First-principles data

r2SCAN+rVV10 gives Ru/α-Al2O3(0001) (single adatom, clean surface) (unreacted with the surface) (remark: this method missed its lab check) an adatom adsorption energy vs. free atom, sign chosen so that positive means bound of 1.84 eV.

r2SCAN+rVV10 predicts that the reaction Si-C + HF → Si-F + H-C of one molecule with one Si-C bond in hybrid organosilica glass (SiCOH) with CH2 substituted for one in four bridging oxygens (simulation cell Si32C16O48H32) (at one 1.85 Å bond picked as typical, with the attacked Si bonded to 2 O and 2 C, and the leaving C to 2 H and 2 Si at angles of 105°, 109° and 118° to the bond, before the molecule comes) (remark: the glass is a bond-switching model) has a Bader charge on the attacked Si atom of 3.05 e and a leaving C Bader charge of -1.41 e.

CCSD(T)//ωB97X-D3(BJ) gives Zn(NCO) → Zn + NCO (gas phase) (remark: not checked against measurements) a D_0 of 2.02 eV.

rev-vdW-DF2 predicts that Cl atom transfer from adsorbed TaCl4 to the Si-terminated TaSi2(10-12) surface, leaving TaCl3* (remark: this method missed its lab check) has an activation energy from the adsorbed reactant of 0.01 eV.

RPBE ΔSCF on r2SCAN+rVV10 geometries predicts that an O atom (in CO; bonded to C, and to 2 Mo of the surface) of the adsorbed product of the step Ru(dmbd)(CO)3 → Ru(dmbd)(CO)2* + CO* (dmbd = 2,3-dimethylbutadiene) on bare Mo(110) surface (coverage 0.89 per nm²) (remark: its lab check passed, but had no case like this; the product may have lower forms) has an EB(O 1s) (EF = 0, calibrated to one experimental line) of 531.62 eV.

HSE gives Sb on Ga's site in InGaZnO4 (P2/m) (Ga and Zn ordered in rows, charge +1, spin 1/2, about Cs symmetry, nucleus: Ga with 5 O at 1.85 to 2.24 Å, 3.43 Å from the atom with the most spin, mean of 2 alike) (remark: this charge is never the stable one; the sign means little, as η is near 1) a nuclear quadrupole coupling constant (NQCC) of gallium-69 of -14.9 MHz and an asymmetry parameter η of 0.93.

r2SCAN ΔSCF on HSE06 geometries predicts that an O atom (bonded to 1 H at 0.97 Å and 3 Hf at 2.15 to 2.33 Å; bonded to the added H; 4.4 Å into the amorphous HfO2 from the interface) at interstitial H (charge +1; 4.6 Å into the amorphous HfO2 from the interface) in a stack of amorphous SiO2 with an amorphous HfO2 overlayer (remark: atoms' shifts narrowly missed their lab check; one small model of the interface) has a change in the same atom's O 1s binding energy on introducing the defect of 2.52 eV.

CCSD(T)//ωB97X-D3(BJ) predicts that the exchange reaction SiF4(g) + BH3(g) → SiHF3(g) + BH2F(g) (remark: not checked against measurements) has an activation enthalpy at 298 K relative to the separated reactants on the singlet surface of 70.2 kJ/mol.

scalar-relativistic r2SCAN gives a single gas-phase pair of neutral Ca and Ni atoms (lowest electronic state found, spin-unrestricted) a net number of unpaired electrons at 1.1 Å of 0.00, a net number of unpaired electrons at 1.2 Å of 0.00, a net number of unpaired electrons at 1.3 Å of 0.00, a net number of unpaired electrons at 1.4 Å of 0.00, a net number of unpaired electrons at 1.5 Å of 0.00 and a net number of unpaired electrons at 1.6 Å of 0.00.

PBE0-D3(BJ)//ωB97X-D3(BJ) gives the gas-phase dissociative electron attachment e⁻ + GeMe(NMe2) → Ge(NMe2) + CH3⁻ (remark: not checked against measurements) a minimum energy thermochemically required for the reaction at 0 K of 2.72 eV.

HSE06 on r2SCAN+rVV10 geometries predicts that sphalerite-structure AlN:Sc (50 at.% of cations) (stress-free, one quasi-random Al24Sc24N48 cell) (remark: not checked against measurements) has a ΔE relative to wurtzite of 59.3 meV per formula unit.

PBEsol ΔSCF on r2SCAN+rVV10 geometries predicts that a surface O atom (bonded to 2 Hf, and to Hf of the adsorbate; 0.7 Å below the adsorbate-free surface's top heavy atom) beside the adsorbed product of the step O-H* + O-Hf(NEt2)3* → (O)2Hf(NEt2)2* + HNEt2 (earlier: Hf(NEt2)4 binds at O-H and loses NEt2 as HNEt2) on hydroxylated monoclinic HfO2 (-111) facet with 2.3 terminal OH and 2.3 μ-OH groups per nm² (coverage 0.76 per nm²) (remark: its lab check passed, but had no case like this; the product may have lower forms) has an O 1s binding energy (referenced to the vacuum level of the adsorbate-free surface, calibrated to one measured line) of 534.94 eV and an oxygen 1s core-electron binding energy shift (ΔCEBE) from the same level in the substrate of -0.41 eV.